r2SCAN shifted to the HSE06 gap run on Rb3Li2HgF9 [P-3m1] finished: RI (long-wavelength limit) = 1.84, electronic part of the relative permittivity (εel) = 3.40, index of refraction at 589 nm = 2.22, Δn (long-wavelength limit) = 0.157, Δn at 589 nm = 0.096, lowest photon energy with direct absorption coefficient α_dir ≥ 1 μm⁻¹ = 1.59 eV
r2SCAN shifted to the HSE06 gap run on Ca₂La₃Sb₃O₁₄ [#166] finished: RI (long-wavelength limit) = 1.93, electronic part of the relative permittivity (εel) = 3.73, index of refraction at 589 nm = 1.96, Δn (long-wavelength limit) = 0.013, Δn at 589 nm = 0.015, Abbe value = 39
r2SCAN+rVV10 shifted to the HSE06 gap run on K2TlRhCl6 [R-3] finished: RI (long-wavelength limit) = 1.99, electronic part of the relative permittivity (εel) = 3.96, index of refraction at 589 nm = 2.12, Δn (long-wavelength limit) = 0.049, Δn at 589 nm = 0.070, Abbe value = 7.8
r2SCAN+U+rVV10 shifted to the HSE06 gap run on EuFe2Br8 [C2/m] finished: RI (long-wavelength limit) = 2.17, electronic part of the relative permittivity (εel) = 4.73, index of refraction at 589 nm = 1.64, Δn (long-wavelength limit) = 0.615, Δn at 589 nm = 0.810, lowest photon energy with direct absorption coefficient α_dir ≥ 1 μm⁻¹ = 1.25 eV
r2SCAN shifted to the HSE06 gap run on SrMgBe₂H₈ [#147] finished: RI (long-wavelength limit) = 1.78, electronic part of the relative permittivity (εel) = 3.18, index of refraction at 589 nm = 1.82, Δn (long-wavelength limit) = 0.013, Δn at 589 nm = 0.014, Abbe value = 30
r2SCAN+U shifted to the HSE06 gap run on Sr₅La₅CuNi₄O₂₀ [#1] finished: RI (long-wavelength limit) = 3.92, electronic part of the relative permittivity (εel) = 15.4, index of refraction at 589 nm = 1.65, Δn (long-wavelength limit) = 2.082, Δn at 589 nm = 1.803, lowest photon energy with direct absorption coefficient α_dir ≥ 1 μm⁻¹ = 0.67 eV
r2SCAN shifted to the HSE06 gap run on Ca₂TiSnSi₂O₁₀ [#2] finished: RI (long-wavelength limit) = 1.83, electronic part of the relative permittivity (εel) = 3.33, index of refraction at 589 nm = 1.86, Δn (long-wavelength limit) = 0.092, Δn at 589 nm = 0.102, Abbe value = 39
r2SCAN shifted to the HSE06 gap run on RbAgYF₅ [#15] finished: RI (long-wavelength limit) = 1.47, electronic part of the relative permittivity (εel) = 2.17, index of refraction at 589 nm = 1.48, Δn (long-wavelength limit) = 0.022, Δn at 589 nm = 0.023, Abbe value = 73
r2SCAN+rVV10 shifted to the HSE06 gap run on BaSr₂SnSe₄ [#74] finished: RI (long-wavelength limit) = 2.55, electronic part of the relative permittivity (εel) = 6.48, index of refraction at 589 nm = 2.80, Δn (long-wavelength limit) = 0.022, Δn at 589 nm = 0.048, lowest photon energy with direct absorption coefficient α_dir ≥ 1 μm⁻¹ = 2.53 eV
r2SCAN+rVV10 shifted to the HSE06 gap run on C₄H₄Cl₆Ga₂N₂ [#14] finished: RI (long-wavelength limit) = 1.70, electronic part of the relative permittivity (εel) = 2.90, index of refraction at 589 nm = 1.73, Δn (long-wavelength limit) = 0.085, Δn at 589 nm = 0.097, Abbe value = 31
r2SCAN shifted to the HSE06 gap + SOC run on double perovskite Pb₂MgTeO₆ [#148] finished: RI (long-wavelength limit) = 2.26, electronic part of the relative permittivity (εel) = 5.10, index of refraction at 589 nm = 2.34, Δn (long-wavelength limit) = 0.000, Δn at 589 nm = 0.001, Abbe value = 21
r2SCAN shifted to the HSE06 gap run on K₂LiSbO₄ [#82] finished: RI (long-wavelength limit) = 1.68, electronic part of the relative permittivity (εel) = 2.83, index of refraction at 589 nm = 1.71, Δn (long-wavelength limit) = 0.017, Δn at 589 nm = 0.017, Abbe value = 33
r2SCAN+rVV10 shifted to the HSE06 gap run on Tl₂U₂HfSe₆ [#12] finished: RI (long-wavelength limit) = 3.60, electronic part of the relative permittivity (εel) = 12.9, index of refraction at 589 nm = 2.29, Δn (long-wavelength limit) = 1.294, Δn at 589 nm = 0.976, lowest photon energy with direct absorption coefficient α_dir ≥ 1 μm⁻¹ = 0.83 eV
r2SCAN+rVV10 shifted to the HSE06 gap run on Cs₂TlSbBr₆ [#14] finished: RI (long-wavelength limit) = 2.16, electronic part of the relative permittivity (εel) = 4.66, index of refraction at 589 nm = 2.50, Δn (long-wavelength limit) = 0.077, Δn at 589 nm = 0.192, lowest photon energy with direct absorption coefficient α_dir ≥ 1 μm⁻¹ = 2.03 eV
r2SCAN shifted to the HSE06 gap run on Rb2(H6TeO6)(SO4) [P21/c] finished: RI (long-wavelength limit) = 1.56, electronic part of the relative permittivity (εel) = 2.45, index of refraction at 589 nm = 1.58, Δn (long-wavelength limit) = 0.011, Δn at 589 nm = 0.011, Abbe value = 69
r2SCAN shifted to the HSE06 gap run on CaMgSnF₆ [#149] finished: RI (long-wavelength limit) = 1.59, electronic part of the relative permittivity (εel) = 2.52, index of refraction at 589 nm = 1.61, Δn (long-wavelength limit) = 0.013, Δn at 589 nm = 0.012, Abbe value = 33
r2SCAN shifted to the HSE06 gap run on Na₂PaUO₆ [#14] finished: RI (long-wavelength limit) = 1.93, electronic part of the relative permittivity (εel) = 3.73, index of refraction at 589 nm = 1.97, Δn (long-wavelength limit) = 0.004, Δn at 589 nm = 0.004, Abbe value = 39
r2SCAN shifted to the HSE06 gap run on LiPaNSe [R-3m] finished: RI (long-wavelength limit) = 4.84, electronic part of the relative permittivity (εel) = 23.5, index of refraction at 589 nm = 2.26, Δn (long-wavelength limit) = 1.187, Δn at 589 nm = 0.779, lowest photon energy with direct absorption coefficient α_dir ≥ 1 μm⁻¹ = 0.24 eV
r2SCAN+U+rVV10 shifted to the HSE06 gap run on Cu₂MnBr₄ [#121] finished: RI (long-wavelength limit) = 1.99, electronic part of the relative permittivity (εel) = 3.96, index of refraction at 589 nm = 2.06, Δn (long-wavelength limit) = 0.002, Δn at 589 nm = 0.000, Abbe value = 18
r2SCAN+rVV10 shifted to the HSE06 gap run on AuSeO3 [P-1] finished: RI (long-wavelength limit) = 2.21, electronic part of the relative permittivity (εel) = 4.90, index of refraction at 589 nm = 2.37, Δn (long-wavelength limit) = 0.350, Δn at 589 nm = 0.538, lowest photon energy with direct absorption coefficient α_dir ≥ 1 μm⁻¹ = 2.47 eV
r2SCAN shifted to the HSE06 gap run on SrCuAs₂O₇ [#14] finished: RI (long-wavelength limit) = 1.73, electronic part of the relative permittivity (εel) = 2.98, index of refraction at 589 nm = 1.75, Δn (long-wavelength limit) = 0.031, Δn at 589 nm = 0.037, Abbe value = 50
r2SCAN shifted to the HSE06 gap run on Ac₂OsO₆ [#14] finished: RI (long-wavelength limit) = 2.28, electronic part of the relative permittivity (εel) = 5.18, index of refraction at 589 nm = 2.40, Δn (long-wavelength limit) = 0.241, Δn at 589 nm = 0.352, lowest photon energy with direct absorption coefficient α_dir ≥ 1 μm⁻¹ = 1.61 eV
r2SCAN shifted to the HSE06 gap + SOC run on Li₃YBi₂S₆ [#12] finished: RI (long-wavelength limit) = 2.90, electronic part of the relative permittivity (εel) = 8.38, index of refraction at 589 nm = 3.40, Δn (long-wavelength limit) = 0.176, Δn at 589 nm = 0.341, lowest photon energy with direct absorption coefficient α_dir ≥ 1 μm⁻¹ = 2.30 eV
r2SCAN+rVV10 shifted to the HSE06 gap run on Na2Sr2USe6 [C2/m] finished: RI (long-wavelength limit) = 2.37, electronic part of the relative permittivity (εel) = 5.60, index of refraction at 589 nm = 2.73, Δn (long-wavelength limit) = 0.087, Δn at 589 nm = 0.161, lowest photon energy with direct absorption coefficient α_dir ≥ 1 μm⁻¹ = 2.31 eV